DFT results

| formula | space group | system | method | remark | result |
|---|---|---|---|---|---|
| SiHCl<sub>3</sub>(ads) → SiCl<sub>3</sub>(ads) + H(ads) on Si-terminated RhSi(011), MnP structure with axes b < a < c, at an Cl precoverage of 7.6 nm⁻² | - | surface cell area 1.58 nm² | RPBE//rev-vdW-DF2 | the layer rearranges into a higher form than its reference, and a lower one may exist; the reactant is unbound in this method, so this means little | activation energy from the adsorbed reactant 2.61 eV |
| BN | F-43m | Ni on B's site, charge -1, spin 1, about Cs symmetry | HSE06 | - | total spin-up minus spin-down population of the B atoms 0.04 electrons; total spin-up minus spin-down population of the N atoms 0.41 electrons; total spin-up minus spin-down population of the Ni atoms 1.54 electrons |
| cubic carbon | Fd-3m | In<sub>C</sub> defect, +1 charge state with 2 unpaired e⁻ | HSE06 (partly with r2SCAN force constants) + T-matrix | not checked against measurements; leaves out scattering by the defect's spin or reorientation; rough, as its spin state depends on the k-points | lowest resonance frequency in phonon scattering from the phase shifts, including broad resonances 5.3 THz |
| reaction Hf(MeCp)N* → HfN* + (MeCp)* on Hf/N-terminated HfN(100) | - | - | rev-vdW-DF2 | this method puts whole depositions too far uphill | energy change of the surface reaction, each species adsorbed on its own 0.58 eV |
| amorphous Ga-Zn oxide (Ga:Zn = 1:1) | - | O atom (neighbours Ga at 1.87 Å (which has 4 O), Ga at 1.88 Å (4 O), Zn at 1.99 Å (4 O)), defect-free, quenched sample 6, 1 eV broadening, energy scale calibrated to ZnO's measured peak | r2SCAN with half a core hole | not checked against measurements; a learned potential made the glass | cross section at the 1st of 3 maxima in the O K-edge NEXAFS spectrum 0.96 Mb; O K-edge XAS intensity at the top of peak 2 of 3 (as a cross section) 1.26 Mb; O K-edge XANES intensity at the top of peak 3 of 3 (as a cross section) 0.45 Mb |
| amorphous In-Ga-Zn oxide (In:Ga:Zn = 2:1:3) | - | Zn atom (bonded to 4 O at 1.87 to 2.04 Å) (the higher in coupling of 2 such), defect-free, quenched sample 7 | LAK on r2SCAN geometries | such values missed their lab check; a learned potential made the glass | nuclear quadrupole coupling constant C_Q of ⁶⁷Zn 20.7 MHz |
| one Br atom on free-standing graphene with a divacancy rebuilt as three pentagons and three heptagons | - | - | rev-vdW-DF2 on r2SCAN+rVV10 geometries | r2SCAN+rVV10 missed the one such barrier measured; bonds of the sheet break open; partly strain, at r2SCAN+rVV10's lattice constant | energy of the penetration transition state with respect to the isolated atom 7.16 eV; saddle-point energy for passage through the sheet, referenced to ½ Br<sub>2</sub> 8.39 eV; penetration TS energy referenced to an adatom on the defect-free sheet 8.02 eV |
| *Ni(CH<sub>2</sub>CHCH<sub>2</sub>)<sub>2</sub> decomposition to *Ni(CH<sub>2</sub>CHCH<sub>2</sub>) + *CH<sub>2</sub>CHCH<sub>2</sub> over the Si-terminated (111) facet of NiSi<sub>2</sub> already covered by 5.2 I adatoms per nm² | - | surface cell area 1.15 nm² | harmonic transition-state theory on RPBE//rev-vdW-DF2 | may be too fast, as any rise to the separated fragments isn't counted | log10(reaction probability per collision from the gas) at 300 °C, site blocking by the layer ignored -12.5 |